Ti2CAs (P63/mmc, No. 194)
functional: PBEsol+DMFT
largest long-lived d-shell local moment in the paramagnetic state: 0.092 μB
largest instantaneous d-shell magnetic moment: 1.559 μB

SnSi2 (Pm), neutral Si vacancy (site 3 of 8), 24-atom cell
functional: DFT-HSE06
computed HOMO-LUMO gap: 0.000 eV

YAuO2 (yttrium gold oxide) (R-3m, No. 166)
functional: DFT-PBEsol
C13: 100.5 GPa
C33: 290.8 GPa
C44: 8.85 GPa
ν_VRH: 0.394

CrB-type yttrium monosilicide, In substituting for Si (In_{Si}), 1-in-16 replacement
functional: r²SCAN+SOC
remark: doubtful: it includes the strain energy of another functional's geometry
substitution energy: 0.88 eV

intermetallic CsRbMg2Bi2 (P4mm, No. 99), Au substituting for Mg (Au_{Mg}), 1-in-8 replacement
functional: DFT-PBEsol
substitution energy: 1.17 eV

Pb3Sn3Se2Te4 (C2/m, No. 12)
functional: DFT-r2SCAN
lattice parameter a: 19.61 Å
b: 4.470 Å
lattice constant c: 9.008 Å
β angle of the conventional unit cell: 103.9 degrees

(0001)-oriented iridium surface (R-3m, No. 166), 13.3-Å-thick slab
functional: vdW-DF-C09
remark: doubtful: it includes the strain energy of another functional's geometry
γ_surf: 3.10 J/m²

Li2PbGeCl6 (R3, No. 146), Zn substituting for Li (Zn_{Li}) (site 1 of 2), 1-in-6 replacement
functional: LMBJ
total spin moment per cell: 1 μB
largest on-site spin moment: 0.360 μB

(010)-oriented intermetallic AuAgSn2 surface (P21/m, No. 11), 6.5-Å-thick slab
functional: PET-OMat-S (machine-learned potential)
γ_surf: 0.54 J/m²

Hf2RuGe2 (hafnium ruthenium germanide) (P4/mbm, No. 127)
functional: MS-PBEl
remark: doubtful: it includes the strain energy of another functional's geometry
heat of formation: -0.75 eV atom⁻¹

InAu2Sb (indium gold antimonide) (P-6m2, No. 187), (11-20) slab, 4.3-Å-thick slab
functional: DFT-PBEsol
γ_surf: 0.68 J/m²

Hf3Zr3CN3 (P1)
functional: optB88-vdW
DOS within ~0.4 eV of EF: 0.562 states/eV per atom

Zr2InAl (I-4m2), Cd substituting for In, 20% Cd
functional: HISS
DOS within ~0.4 eV of EF: 0.435 states/eV per atom

intermetallic Fe2RhAu, slab model of the (100) surface, ~8 Å slab cut parallel to {110} of the tetragonal parent structure, with Ni occupying the outermost Au sites
functional: DFT-PBEsol
DOS within ~0.2 eV of EF: 1.158 states/eV per atom
spin polarization ratio near the Fermi energy: -52.32 %
largest on-site spin moment: 3.038 μB

BaZnSi (barium zinc silicide) (P63/mmc, No. 194), (11-20) slab, 4.3-Å-thick slab
functional: DFT-r2SCAN
electron affinity (EA): 2.16 eV

Nb2Ru (P-3m1), (10-10) surface, 11.7 Å film
functional: DFT-HSE06
remark: doubtful: it includes the strain energy of another functional's geometry
γ_surf: 2.90 J/m²

intermetallic VZn5Pt3 (Imm2, No. 44)
functional: DFT-r2SCAN
cell volume per atom: 14.2 Å^3/atom

ScWN3 (scandium tungsten nitride) (P21/m, No. 11)
functional: DFT-HSE06
lattice parameter a: 5.318 Å
b: 3.475 Å
lattice constant c: 7.903 Å
ρ: 6.481 g/cm3
nearest-neighbor distance averaged over all atoms: 1.900 Å
β angle of the conventional unit cell: 108.2 degrees

CaPbSn2Te3S (C2/m)
functional: DFT-r2SCAN
computed energy band gap: 0.35 eV

(001)-oriented intermetallic SrCuSn2 surface (Cmcm, No. 63), 4.5-Å-thick slab
functional: HSEsol
DOS within ~0.2 eV of EF: 0.627 states/eV per atom

LaAgOSe (P4/nmm), neutral La vacancy, 32-atom cell, from the pure elements
functional: DFT-HSE06
remark: doubtful: it includes the strain energy of another functional's geometry
formation energy: 11.26 eV

(100)-oriented intermetallic V7Mo2 surface (C2/m, No. 12), 17.9-Å-thick slab
functional: DFT-HSE06
remark: doubtful: it includes the strain energy of another functional's geometry
γ_surf: 2.98 J/m²

Ga3PAs2 (Cmc21), (010) surface, 10.2 Å film
functional: BEEF-vdW
electron affinity (EA): 4.03 eV

B4P2AsSb (R3m), (11-20) surface, 5.1 Å film
functional: PET-OMat-S (machine-learned potential)
γ_surf: 1.30 J/m²

intermetallic LaZr8 (I4/mmm, No. 139), neutral He interstitial (He_{i}), 27-atom supercell, Zr-rich conditions
functional: PET-MAD-S 1.6 (machine-learned potential)
formation energy: 2.35 eV

intermetallic IrAl3 (Pnma, No. 62)
functional: rMS-RPBEl
DOS within ~0.4 eV of EF: 0.259 states/eV per atom

intermetallic ScRuIn, slab model of the (10-10) surface, thickness ≈ 11 Å, indices referred to the ordered cell, Cd substituted for the outermost In
functional: optB88-vdW
DOS within ~0.2 eV of EF: 0.751 states/eV per atom

TaNbS5 (tantalum niobium sulfide) (C2, No. 5)
functional: PET-OMAD-S (machine-learned potential)
speed of sound (shear waves, polycrystal): 2.407 km s⁻¹
θD^el: 290.2 K

La3ZnN (lanthanum zinc nitride) (R-3c, No. 167)
functional: DFT-r2SCAN
cell volume per atom: 25.8 Å^3/atom

SrY2S3 (strontium yttrium sulfide) (P-3m1, No. 164), Se substituting for S (Se_{S}) (next to 6 Y), 1-in-12 replacement
functional: SevenNet-0 (machine-learned potential)
substitution energy: 0.46 eV

beta-TaNO
functional: DFT-HSE06
heat of formation: -2.06 eV atom⁻¹

LaMnF5 (lanthanum manganese fluoride) (C2/c, No. 15), neutral vacant F site (Va_{F}) (next to 1 La and 1 Mn), 28-atom host supercell, chemical potentials taken from the elemental phases
functional: DFT-PBEsol
remark: not the ground state
formation energy: 5.96 eV